DFT results

Compound & Space group & System & measured & Functional & Remark & Result \\
\hline
AuPZr₂O₆ & P4/mmm, No. 123 & - & - & MACE-MPA-0 (machine-learned potential) & - & volume 13.7 Å³ per atom \\
C-type yttrium oxide & - & under 8 GPa pressure & Y2O3 (Ia-3) at ambient pressure: band gap 5.6 eV (approximate value) & HSE06@PBE & - & calculated band gap 5.99 eV \\
hcp rhenium & P6$_{3}$/mmc, no. 194 & under biaxial strain of +1.5% in the (0001) plane & - & r²SCAN & without LO-TO splitting & highest zone-center phonon 102 cm⁻¹ \\
ordered AlSe$_{0.5}$S$_{0.5}$ & P$\bar{6}$m2, no. 187 & - & - & r2SCAN+rVV10 & - & lowest optical phonon at the zone centre (negative if imaginary) 25.93 cm⁻¹ \\